First-principles data

Calculations on the Sc-Rh-Pd-Sn compound Sc4Rh2PdSn [R-3m] with r2SCAN yield a permittivity at 633 nm (ε1) of -0.99 and a permittivity at 633 nm (ε2) of 6.8.